DFT results

CCSD(T)//ωB97X-D3(BJ) predicts that gaseous GaMe(NMe3) (name: methyl(trimethylamine)gallium) (remark: not checked against measurements) has a vertical ionisation energy (VIE) of 6.94 eV and an adiabatic ionization energy of 6.40 eV.
CCSD(T)//ωB97X-D3(BJ) gives gaseous SnO2 (name: tin dioxide) (remark: not checked against measurements) a vertical ionisation energy (VIE) of 11.10 eV, an adiabatic ionization energy of 10.93 eV, an EA (vertical) of 1.26 eV, an adiabatic electron affinity (EA_a) of 2.25 eV and a first VDE of the corresponding monoanion of 3.21 eV.
ωB97M-V//ωB97X-D3(BJ) predicts that gaseous ZrCl2(NMe2)2 (name: dichlorobis(dimethylamido)zirconium) (remark: not checked against measurements) has a vertical ionisation energy (VIE) of 8.56 eV, an adiabatic ionization energy of 7.86 eV, an adiabatic electron affinity (EA_a) of 0.55 eV and a first VDE of the corresponding monoanion of 1.15 eV.
r²SCAN-D4//ωB97X-D3(BJ) gives gaseous Ti(NH2) (name: amidotitanium) (remark: not checked against measurements) a vertical ionisation energy (VIE) of 6.42 eV, an adiabatic ionization energy of 6.40 eV, an EA (vertical) of 0.47 eV, an adiabatic electron affinity (EA_a) of 0.48 eV and a first VDE of the corresponding monoanion of 0.49 eV.
ωB97M-V//ωB97X-D3(BJ) predicts that gaseous Rh(EtCp)(CO) (name: carbonyl(ethylcyclopentadienyl)rhodium) (remark: not checked against measurements; a ground state's spin is unsure) has a vertical ionisation energy (VIE) of 6.78 eV, an adiabatic ionization energy of 6.54 eV, an EA (vertical) of 1.01 eV and an adiabatic electron affinity (EA_a) of 1.39 eV.
r²SCAN-D4//ωB97X-D3(BJ) gives gaseous Ni(NH3) (name: amminenickel) (remark: not checked against measurements; a ground state's spin is unsure; not a one-electron transition, so may not be a spectrum's first strong band) a vertical ionisation energy (VIE) of 6.09 eV and an EA (vertical) of 0.39 eV.
ωB97M-V//ωB97X-D3(BJ) predicts that gaseous SOCl (name: chlorooxosulfur) (remark: not checked against measurements) has a vertical ionisation energy (VIE) of 9.72 eV, an adiabatic ionization energy of 9.50 eV and an EA (vertical) of 1.48 eV.
r²SCAN-D4//ωB97X-D3(BJ) predicts that gaseous HfF3Cl (name: chlorotrifluorohafnium) (remark: not checked against measurements) has a vertical ionisation energy (VIE) of 12.42 eV, an adiabatic ionization energy of 12.04 eV, an adiabatic electron affinity (EA_a) of 0.65 eV and a first VDE of the corresponding monoanion of 2.33 eV.